AM05 predicts that Li5Mn (space group Cmmm, no. 65) (remark: not the ground state) has a density of states within about 0.2 eV of the Fermi level of 0.726 states/eV per atom, a spin polarisation near the Fermi level of -38.17 % and a largest spin moment on one atom of 4.185 μB. optB86b-vdW gives Bi2RbS4Tl (space group C2, no. 5) a calculated smallest direct gap of 1.096 eV. MACE-MPA-0 (machine-learned potential) gives Pb5CdS5Se (space group P3m1) (+1% uniaxial strain along [0001]) an energy relative to the unstrained cell of 0.324 meV/atom and a uniaxial stress, positive in tension of 0.387 GPa. HSE12s gives SrNi2As2 (space group I4/mmm) (+3% biaxial strain in the (100) plane) (remark: without LO-TO splitting) a highest zone-center phonon of 235 cm⁻¹. SevenNet-l3i5 (machine-learned potential) gives In4Sc3Ti (space group I4/mmm, no. 139) a formation energy of -0.38 eV per atom. SevenNet-0 (machine-learned potential) predicts that AuSn (space group Pnma, no. 62) has a lowest optical phonon at the zone centre (negative if imaginary) of 29.82 cm⁻¹. PBEsol+D3(BJ) predicts that LaO3Sb (space group R3m, no. 160) has a calculated smallest direct gap of 3.520 eV. PET-OMAD-S (machine-learned potential) predicts that Al2PSb (space group P3m1, no. 156) ((0001) plane strained biaxially by +3%) has a lowest optical phonon at the zone centre (negative if imaginary) of 69.11 cm⁻¹.